First-principles data

ZnInAsSe [R3m] by DFT (r2SCAN) (remark: without LO-TO splitting) -> highest phonon wavenumber at q = 0 (without LO–TO splitting) 234 1/cm
MgZrN2 [#166], external pressure of 5 GPa by DFT (PBEsol) (remark: without LO-TO splitting) -> highest phonon wavenumber at q = 0 (without LO–TO splitting) 643 1/cm
MgCd2Zn2O5 [R3m], -1% biaxial strain in the (10-10) plane by SevenNet-0+D3(BJ) (machine-learned potential) (remark: without LO-TO splitting) -> highest phonon wavenumber at q = 0 (without LO–TO splitting) 581 1/cm
WRuIr2 [I-4m2], on the lattice of WRuNi2 by DFT (r2SCAN) (remark: without LO-TO splitting) -> highest phonon wavenumber at q = 0 (without LO–TO splitting) 252 1/cm
CV2 [#164] by GFN1-xTB (tight binding) (remark: without LO-TO splitting) -> highest phonon wavenumber at q = 0 (without LO–TO splitting) 424 1/cm
Bi2STeF2 [#156] by r2SCAN+D3(BJ) (remark: without LO-TO splitting) -> highest phonon wavenumber at q = 0 (without LO–TO splitting) 265 1/cm
ordered MoS0.5Se1.5 [#2] by rVV10 (remark: without LO-TO splitting) -> highest phonon wavenumber at q = 0 (without LO–TO splitting) 406 1/cm
HfPd3Au2 [#65] by DFT (r2SCAN) (remark: without LO-TO splitting) -> highest phonon wavenumber at q = 0 (without LO–TO splitting) 172 1/cm